Calculated properties

Task: estimate the LDA result for dimolybdenum nitride (space group R$\bar{3}$m) (-2.25% isotropic strain within the (0001) plane).
Answer: computed band gap 0.00 eV
As measured, unstrained Mo2N (phase not stated) has a band gap of 0 eV (a metal, no gap).

Task: estimate the HSE06 result for Ba$_{3}$ZrTi$_{2}$O$_{9}$ (space group Pmm2) (uniaxial strain ε = +1% along [001]).
Answer: computed band gap 3.64 eV

Q: What does GW (G₀W₀@PBE) give for VCoSi (space group F-43m)?
A: The computed band gap is 0.83 eV.

Task: estimate the WC result for Sr2HfPbO6 (space group P4/m).
Answer: computed band gap 1.27 eV

Task: estimate the LDA result for ScInGa$_{2}$O$_{6}$ (space group R3) (100% unlike-species pairs, R3 ordering).
Answer: computed band gap 2.75 eV

Q: What does PBE give for Ge$_{2}$Y$_{2}$Te$_{5}$ (space group P$\bar{3}$m1) (+0.75% isotropic strain within the (0001) plane)?
A: The computed band gap is 0.84 eV.

Task: estimate the GW (G₀W₀@PBE) result for LaZnPO (space group P4/nmm) (+1% isotropic strain within the (100) plane).
Answer: computed band gap 1.42 eV
In experiments on unstrained LaZnPO (P4/nmm), the band gap is 1.5 eV (approximate).

Task: estimate the r2SCAN result for wurtzite Si$_{0.5}$Ge$_{0.5}$ (space group P6$_{3}$mc).
Answer: computed band gap 0.68 eV
As measured, Si0.5Ge0.5 (alloy, amorphous) has an optical gap of 1.43 eV (film, hydrogenated a-Si,Ge:H, about 50 at.% Ge, magnetron sputtered, Tauc plot).

Task: estimate the B3PW91 result for B2NP (space group P3m1) (-0.5% uniaxial strain along [1-100]).
Answer: computed band gap 1.52 eV

Task: estimate the LAK result for MoVP$_{2}$Br$_{2}$ (space group P$\bar{6}$m2) (in the MoVP$_{2}$Cl$_{2}$ lattice).
Answer: computed band gap 0.00 eV

Task: estimate the r2SCAN result for V$_{2}$WN$_{3}$ (space group P$\bar{6}$2c).
Answer: computed band gap 0.00 eV

Q: What does PBEsol give for Zn$_{6}$S$_{5}$Se (space group P$\bar{4}$m2) (uniaxial strain ∥ [110]: +4.5%, transverse dimensions constant)?
A: The computed band gap is 1.61 eV.